DFT results

We ran WC on Pt_V in YVO4 (I4_1/amd) (Pt doping level: 25%) and found that its calculated HOMO-LUMO gap is 0.350 eV.

We ran LDA (VWN) on YSc2N3 (Pmmn) and found that its calculated HOMO-LUMO gap is 0.000 eV.

We ran DD-PBE0 on V_P⁰ (site 4 of 8) in In3Ga2Al3P8 (Pm) (32-atom supercell) and found that its calculated HOMO-LUMO gap is 0.000 eV.

When Se substituting for S in Cd4HgSTe4 (R3m) (1 in 4) is calculated with PBEsol, the calculated HOMO-LUMO gap is 0.000 eV.

When Ir_In in β-InSe (P6_3/mmc) (site fraction 1/16) is calculated with HSE06+D3(BJ), the calculated HOMO-LUMO gap is 0.000 eV.

When Be_Ge (site 2 of 2) in 4H-Ge (site fraction 1/32) is calculated with optB86b-vdW, the calculated HOMO-LUMO gap is 0.000 eV.

When Tl2PdBr4 (P4/mmm) is calculated with r2SCAN0, the calculated HOMO-LUMO gap is 2.642 eV.

We ran PBE0-1/3 on Mn_Cu (site 1 of 2) in Cu3V2O8 (P2_1/c) (site fraction 1/6) (remark: not the ground state) and found that its calculated HOMO-LUMO gap is 0.000 eV, its total magnetic moment per cell is 8 μ_B and its largest atomic spin magnetic moment is 3.784 μ_B.